Computed values

compound	space group	case	theory	remark	result
O vacancy near the SiO2/Si0.75Ge0.25(001) interface, with Si0.75Ge0.25 strained to Si	-	2.0 Å into the amorphous SiO2 from interface 1, total charge +1, reaction: among the atoms of Si-H-Si, a step that breaks Si-H and forms Si-Si and O-H	r²SCAN + transition-state theory with a kT/h prefactor	one path at one site in one model; a more direct path may be much lower; not checked against measurements	common logarithm of the forward rate coefficient in s⁻¹, with zero-point correction, at 125 °C -20.4; common logarithm of the forward rate coefficient in s⁻¹, with zero-point correction, at 400 °C -6.6
diamond-cubic germanium	No. 227	oxygen–nitrogen complex (O_i–N_Ge), spin-polarized, total moment 1 μB at charge state 0 and 0 μB at charge state -1	r2SCAN meta-GGA	from an extrapolated curve; such values missed their lab check	relaxation energy in charge state 0, from the equilibrium geometry of charge state -1 0.27 eV; S (q = 0, from the q = -1 geometry) 19